Simulation summary

According to HSE06, Y5SiSe4 (space group I4/m) has an electronic DOS in a window of about ±0.4 eV centered on the Fermi energy of 0.359 states/eV per atom.
At the r2SCAN level, a neutral nitrogen interstitial defect in Ta2V3Co (space group R-3m) (cell size N_atoms = 24) shows an electronic DOS in a window of about ±0.4 eV centered on the Fermi energy of 0.955 states/eV per atom.